* Ga-site vacancy close to the HfO2/GaN(0001) interface, 4.2 Å into the GaN from interface 2 (N-face (000-1) GaN against HfO2), site bonded to 4 N: hybrid DFT (HSE06) (remark: one site in one model; this method missed its lab check) optical (vertical) defect level for charge -2 → -3, referenced to the valence band edge of GaN 2.81 eV, ionic relaxation energy in charge state -3 after a vertical transition from charge state -2 0.79 eV, optical (vertical) defect level for charge -3 → -2, referenced to the valence band edge of GaN 1.38 eV, ionic relaxation energy in charge state -2 after a vertical transition from charge state -3 0.64 eV, ΔQ (-2/-3) 2.3 amu^½ Å